DFT results

[HSE06-D3(BJ)//r2SCAN+rVV10 with a ωB97M-V cluster correction] α-cristobalite SiO₂(101) surface with 4.9 single silanols/nm², etch step (*O)3HfF + HCl(g) → (*O)2HfClF···*OH (HCl adding across the Hf-O back bond; Hf in place of the reacting Si atom), 1.63 nm² cell (remark: r2SCAN+rVV10 missed its lab check on barriers; a lower adsorbed state, with the proton already passed, may exist): activation barrier (from the adsorbed state) = 0.36 eV
[HSE06-D3(BJ)//r2SCAN+rVV10] H-passivated Si(100)-2×1 with each dimer atom bonded to one H, reaction Si-H* + MoCl5 → Si-MoCl4* + HCl at a full inhibitor layer of butylphosphonic acid (bound by BuPO3H2 + H* → PC4H10O3* + H2; 5.1 per nm²), less one molecule per cell,, 1.18 nm² cell (remark: not checked against measurements; a higher saddle may lie on the way; an unconfirmed saddle; its electronic state is in doubt): activation barrier (from the adsorbed state) = 2.59 eV